r²SCAN run on barium dichromate (BaCr2O7) (space group C2/c, #15) finished: mean electron effective mass = 9.70 electron masses
r²SCAN+rVV10 run on Ag3TeS3I (space group R3m, #160) finished: mean electron effective mass = 0.29 electron masses
r²SCAN run on La2PdO4 (space group P4/ncc, #130) finished: mean electron effective mass = 2.20 electron masses
r²SCAN+rVV10 run on C16H16ClNO2S2 (space group Pc, #7) finished: mean electron effective mass = 5.60 electron masses
r²SCAN+rVV10 run on KSrVSe4 (space group P21/m, #11) finished: mean electron effective mass = 1.60 electron masses
r²SCAN run on pyrite-type manganese disulfide finished: mean electron effective mass = 2.80 electron masses
r²SCAN+rVV10 run on Au2Sb3Xe2F19 (space group P-1, #2) finished: mean electron effective mass = 19.00 electron masses
r²SCAN run on Ca2CmTaO6 (space group Pc, #7) finished: mean electron effective mass = 2.60 electron masses